compound & symmetry & case & method & remark & result \\
\hline
rutile VO$_2$ & P4$_2$/mnm & at 2.5 GPa & PBEsol+DMFT & - & largest long-lived d-shell local moment in the paramagnetic state 0.633 μB; largest instantaneous d-shell moment m$_{inst}$ 1.570 μB; ratio of the quasiparticle effective mass to the band mass 1.998 \\
Pt$_2$Ag$_3$ & R$\bar{3}$m & - & EAM (force field) & - & bulk modulus K 159 GPa \\
Sc$_3$Se$_2$SF$_3$ & R32 & - & r2SCAN+SOC & - & volume 15.3 Å3/atom \\
Ta$_6$Zn$_2$AlIn$_3$ & I4mm & - & DFT (PBEsol) & without LO-TO splitting & highest optical phonon frequency at Γ 268 cm-1 \\
Au$_3$SbSeTe$_3$ & R3m & - & DFT (PBEsol) & - & volume 25.2 Å3/atom \\
Zn$_2$Cd$_3$SSe$_4$ & Imm2 & +0.75% (001) biaxial strain & hybrid DFT (HSE06) & - & computed electronic band gap 1.82 eV \\
Cd$_3$PBr$_2$Cl & Pm & - & TASK & - & electron effective mass m* 0.30 m0 \\
Ta$_2$ZrVN$_4$ & P4mm & - & MACE-MPA-0 (machine-learned potential) & not the ground state & lowest zone-centre optic mode frequency (negative when imaginary) 75.16 cm-1 \\